Computed values

According to OFR2, orthorhombic PdInPb (space group Ima2) has a formation energy of -0.32 eV per atom. At the r²SCAN+rVV10 level, NaAg3ZrS4 (space group P-43m) shows a formation energy of -0.90 eV per atom. According to PET-OMat-S (machine-learned potential), trigonal RuIr (space group P-3m1) has a formation energy of -0.02 eV per atom. At the DFT-PBEsol level, orthorhombic SrMgZn2F8 (space group Cmmm) shows a formation energy of -2.95 eV per atom. According to hybrid DFT (HSE06), tetragonal Ir4PtAl5 (space group P4/mmm) (remark: doubtful: it includes the strain energy of another functional's geometry) has a formation energy of -1.14 eV per atom. At the MS1 level, trigonal InSnCrF6 (space group P3) (remark: doubtful: it includes the strain energy of another functional's geometry) shows a formation energy of -2.31 eV per atom. According to DFT (r2SCAN), ZrNbPd12Sb2 (space group I4/mmm) has a formation energy of -0.49 eV per atom. According to DFT-PBEsol, monoclinic Cs2U2HfTiTe10 (space group P2/m) has a formation energy of -0.77 eV per atom. According to PET-OMat-S (machine-learned potential), Co5PtNi2 (space group Cm) has a formation energy of 0.00 eV per atom. At the r²SCAN-L level, LaBi2Sb2 (space group Cmcm) (remark: doubtful: it includes the strain energy of another functional's geometry) shows a formation energy of -0.45 eV per atom. At the DFT (r2SCAN) level, LaPtSi2 (space group Cmcm) shows a formation energy of -1.11 eV per atom. At the DFT-PBEsol level, Sr2HfZrO6 (space group I4/m) shows a formation energy of -3.46 eV per atom. According to MACE-MPA-0 (machine-learned potential), BaBi2As (space group C2/m) has a formation energy of -0.46 eV per atom. At the PET-OMat-S (machine-learned potential) level, orthorhombic Mo2W2PdPt7 (space group Pmm2) shows a formation energy of -0.33 eV per atom. As measured, Mg2SiO4 (Pnma) has a formation enthalpy of -2178.5 kJ/mol (forsterite, 298 K). At the DFT (r2SCAN) level, forsterite (Mg2SiO4) shows a formation energy of -3.13 eV per atom. According to PET-OMat-S (machine-learned potential), tetragonal RuPt8 (space group I4/mmm) has a formation energy of 0.01 eV per atom.